tetragonal AlPd2Ti2Sb (I-42d), N(Sb)
functional: DD-RSH-CAM
(-1/0) defect level below the bottom of the conduction band: 0.21 eV

TiNi9Zn2 (P4/mmm)
functional: r²SCAN+SOC
anisotropy constant K: 0.065 MJ/m³
magnetocrystalline anisotropy (MCA): 0.0068 meV per magnetic atom
anisotropy field: 0.64 T
magnetic hardness parameter κ: 1.12
upper limit of the energy product: 13 kJ/m³

Ag2OsBr6 (R-3), 189Os Mössbauer spectrum
functional: r²SCAN+rVV10
signed quadrupole coupling constant (QCC) of Os: 21.61 mm/s
V_zz(Os): 30.3 ×10²¹ V/m²
asymmetry parameter η of the Os EFG tensor: 0.46

amorphous Al0.6Sc0.4O1.29N0.14 on GaN
functional: r²SCAN
remark: a learned potential made the glass
gate dielectric density: 3.265 g/cc
high-frequency dielectric constant of the insulator: 3.489